Q: What does r2SCAN give for Mg4Pd5Ag (P4/mmm)?
A: The unscreened plasma frequency is 6.04 eV, the v_F,rms is 8.76 ×10⁵ m/s, the interconnect figure of merit ρλ is 12.6 ×10⁻¹⁶ Ω m², the lowest Drude plasma frequency is 5.11 eV, the largest principal value of ω_p is 6.45 eV and the figure of merit ρλ along the optimal transport axis is 10.6 ×10⁻¹⁶ Ω m².

Task: estimate the r2SCAN result for Ba2Ta5O9 (P4/mmm).
Answer: unscreened plasma frequency 3.18 eV, v_F,rms 6.34 ×10⁵ m/s, interconnect figure of merit ρλ 31.3 ×10⁻¹⁶ Ω m², lowest Drude plasma frequency 0.99 eV, largest principal value of ω_p 3.83 eV and figure of merit ρλ along the optimal transport axis 21.6 ×10⁻¹⁶ Ω m²

Q: What does r2SCAN give for HfZr2Ir3 (Immm)?
A: The unscreened plasma frequency is 3.72 eV, the v_F,rms is 5.72 ×10⁵ m/s, the interconnect figure of merit ρλ is 21.1 ×10⁻¹⁶ Ω m², the lowest Drude plasma frequency is 2.55 eV, the largest principal value of ω_p is 4.39 eV and the figure of merit ρλ along the optimal transport axis is 15.5 ×10⁻¹⁶ Ω m².

Task: estimate the r2SCAN result for Ta2Ru3Zn (P4/mmm).
Answer: unscreened plasma frequency 2.68 eV, v_F,rms 3.83 ×10⁵ m/s, interconnect figure of merit ρλ 32.1 ×10⁻¹⁶ Ω m², lowest Drude plasma frequency 0.72 eV, largest principal value of ω_p 3.24 eV and figure of merit ρλ along the optimal transport axis 22.5 ×10⁻¹⁶ Ω m²

Task: estimate the r2SCAN result for La2Ce2H9 (I4/mmm).
Answer: unscreened plasma frequency 2.46 eV, v_F,rms 3.80 ×10⁵ m/s, interconnect figure of merit ρλ 32.2 ×10⁻¹⁶ Ω m², lowest Drude plasma frequency 1.78 eV, largest principal value of ω_p 2.74 eV and figure of merit ρλ along the optimal transport axis 26.1 ×10⁻¹⁶ Ω m²

Task: estimate the r2SCAN result for Ca2Pt4GaGe3 (P-4m2).
Answer: unscreened plasma frequency 4.58 eV, v_F,rms 5.53 ×10⁵ m/s, interconnect figure of merit ρλ 13.3 ×10⁻¹⁶ Ω m², lowest Drude plasma frequency 2.59 eV, largest principal value of ω_p 5.30 eV and figure of merit ρλ along the optimal transport axis 9.88 ×10⁻¹⁶ Ω m²

Task: estimate the r2SCAN result for CoNiAs (Amm2).
Answer: unscreened plasma frequency 2.18 eV, v_F,rms 2.63 ×10⁵ m/s, interconnect figure of merit ρλ 28.8 ×10⁻¹⁶ Ω m², lowest Drude plasma frequency 1.71 eV, largest principal value of ω_p 2.89 eV and figure of merit ρλ along the optimal transport axis 16.1 ×10⁻¹⁶ Ω m²

Q: What does r2SCAN give for Mg2NiPt (Fm-3m)?
A: The unscreened plasma frequency is 4.58 eV, the v_F,rms is 5.82 ×10⁵ m/s and the interconnect figure of merit ρλ is 16.1 ×10⁻¹⁶ Ω m².